Within DFT-PBE, a (100) slab of titanium molybdenum nitride (Ti3MoN2) (space group #44) (thickness t = 6.2 Å) is found to have a density of states within about 0.2 eV of the Fermi energy of 0.742 states/eV per atom.
Within MS2, tetragonal zircon BiVO4 (space group I41/amd) is found to have a calculated bandgap energy of 2.7 eV.
Within SCAN, hafnium titanium niobium nitride (HfTiNbN3) (space group #5) is found to have a calculated bandgap energy of 0.0 eV.
Within SevenNet-l3i5 (machine-learned potential), a neutral sulfur self-interstitial in GeSSe (space group #156) (24-atom simulation cell, with respect to the elemental phases) (remark: doubtful: it includes the strain energy of another functional's geometry) is found to have a formation enthalpy of 1.3 eV.
GaAlB2N4 (space group #8) was studied in DFT-PBEsol, where its harmonic mean of the directional hole effective masses equals 0.689 m0, its Hill-averaged shear modulus GH equals 164.5 GPa and its Hill-averaged Young's modulus equals 407.5 GPa.
InGaAlBSb4 (space group Cm) was studied in PBE+SOC, where its density of states within about 0.4 eV of the Fermi energy equals 0.106 states/eV per atom.
A (0001) slab of A-type Y2O3 (thickness t = 5.8 Å) was studied in HSE06@PBE, where its electron affinity equals 2.0 eV. Measurements on Y2O3 (Ia-3) find an electron affinity of 1.84 eV.
A (001) slab of sodium silicide (NaSi2) (space group #213) (thickness t = 8.0 Å) was studied in DFT-PBEsol, where its calculated bandgap energy equals 0.0 eV.
A (001) slab of RuCo4 intermetallic (space group #12) (thickness t = 15.8 Å) was studied in DFT-PBEsol, where its density of states within about 0.2 eV of the Fermi energy equals 1.492 states/eV per atom, its spin polarization near EF equals -26.30 % and its maximum local spin moment equals 1.655 μB.
Within PBE+D4, a (11-20) slab of CuSi2P3 (space group #156) (thickness t = 5.6 Å) (remark: doubtful: it includes the strain energy of another functional's geometry) is found to have a surface energy σ of 0.8 J/m^2.
indium gallium aluminum phosphide (In2GaAl3P6) (space group #157) was studied in HSE03 (remark: doubtful: it includes the strain energy of another functional's geometry), where its ΔE_mix vs. P3m1 InAlP2 and P3m1 GaAlP2 equals -3.543 meV per atom.
A sheet of GeBi2Te4 (space group R-3m) (1 layer) was studied in DFT-HSE06, where its calculated bandgap energy equals 1.4 eV. In the lab, bulk GeBi2Te4 (R-3m) shows a band gap of 0.18 eV.
Within DFT-PBE, Co3Ge2 (space group P-6m2) is found to have a net spin moment of 0.4 Bohr magnetons per atom.
The (100) surface of matlockite-type BaFI (space group P4/nmm) (9.2 Å film) was studied in HSE06@PBE, where its calculated minimum direct energy gap equals 4.585 eV.
A neutral tin-on-sulfur antisite defect in Sn3S2Se (space group #164) (24-atom simulation cell, with respect to the elemental phases) was studied in PET-OMAD-S (machine-learned potential), where its formation enthalpy equals 1.7 eV.
Within PBE+D3(BJ), platinum telluride (Pt3Te2) (space group #139) is found to have a unit cell dimension a of 3.541 Å, a unit-cell parameter c of 16.41 Å, a crystal density of 13.57 g cm⁻³, an average nearest-neighbour interatomic distance of 2.651 Å and an average interlayer spacing of 8.203 Å.
Within PET-OMAD-S (machine-learned potential), PdAuPb4 intermetallic (space group #97) is found to have a Hill-averaged shear modulus GH of 15.25 GPa, a Hill-averaged Young's modulus of 42.40 GPa, a highest zone-center phonon frequency of the computed cell of 133.2 cm^-1, a Poisson's ratio (Voigt–Reuss–Hill average) of 0.390, a vL (polycrystal) of 2.554 km s⁻¹ and a shear sound speed (polycrystalline) of 1.084 km s⁻¹.
Within DFT-PBEsol, yttrium aluminum oxide (Y3AlO6) (space group #146) is found to have an electron effective mass m* of 0.53 m0.
Within DFT-PBEsol, a (11-20) slab of indium gallium antimonide (InGaSb2) (space group #156) (thickness t = 6.7 Å) is found to have an ionization energy of 4.9 eV.
In3GaN2As2 (space group #115) was studied in DFT-PBEsol, where its unit cell dimension a equals 3.805 Å and its unit-cell parameter c equals 21.96 Å.
Antimony replacing tellurium (7-fold site) in sodium manganese telluride (Na6MnTe4) (space group #186) (dopant: Sb, 12.5%) was studied in TPSS, where its net spin magnetization integrated over the cell equals 9 μB and its maximum local spin moment equals 4.164 μB.
Within PW91, fluorine replacing oxygen (4-fold site) in Sc2ZnGeO6 (space group #146) (dopant: F, 4.17%) is found to have a calculated maximum gap around the Fermi energy of 1.976 eV and a calculated E_LUMO − E_HOMO of 0.133 eV.
Within PET-OMat-S (machine-learned potential), a neutral silicon-on-tungsten antisite defect (next to 2 Ge and 8 Si) in W4Ge3Si5 (space group #38) (24-atom simulation cell, with respect to the elemental phases) is found to have a formation enthalpy of 4.2 eV.
Within PET-OMAD-S (machine-learned potential), the (100) surface of Ga3AsSb2 (space group I-4m2) (8.4 Å film) is found to have a surface energy σ of 0.5 J/m^2.